Calculations on Br at the O position in rocksalt SrO (site fraction 1/16) with WC (remark: doubtful) yield a total magnetic moment per cell of 0.008 μ_B and a maximum atom-resolved spin moment of 0.000 μ_B.
With DFT (PBEsol), we obtain for neutral interstitial Al in monoclinic Al8PAs5Sb2 (Pm, #6) (supercell size: 48 atoms) (remark: doubtful) a total magnetic moment per cell of 0.122 μ_B and a maximum atom-resolved spin moment of 0.006 μ_B.
Calculations on C at the As position in orthorhombic K4Cu2AsSb (Amm2, #38) (site fraction 1/4) with DFT (PBEsol) yield a total magnetic moment per cell of 1 μ_B and a maximum atom-resolved spin moment of 0.239 μ_B.
Calculations on As at the Te position in tetragonal Ag2TeI4 (I4/m, #87) (site fraction 1/4) with DFT (PBEsol) yield a total magnetic moment per cell of 0.999 μ_B and a maximum atom-resolved spin moment of 0.374 μ_B.